Calculated properties

| crystal | space group | method | result |
|---|---|---|---|
| BaGa2Ge2O8 | C2/c | DFT-HSE06 | calculated least direct gap 5.34 eV; calculated band gap with spin-orbit coupling 5.33 eV |
| SrLaMnSnO6 | P1 | DFT-HSE06 | calculated band gap 2.23 eV |
| InSnF4 | P-1 | DFT-r2SCAN | mean Bader basin volume (In) 30.9 Å³; mean Bader basin volume (Sn) 14.9 Å³; mean Bader basin volume (F) 16.1 Å³ |
| MgRuTeO6 | P42nm | r2SCAN shifted to the HSE06 gap | refractive index at 589 nm (across c) 2.33; refractive index at 589 nm (along c) 2.66 |